1. Ca₃Pd₅In₆ in Pmmn: r2SCAN formation energy -0.69 eV per atom
2. Zr4NiAg in P4/mcc: r2SCAN interband ε2 (0.5 eV) 127, interband ε2 (0.75 eV) 75, interband ε2 (1 eV) 57, interband ε2 (1.25 eV) 39, interband ε2 (1.5 eV) 30, interband ε2 (2 eV) 17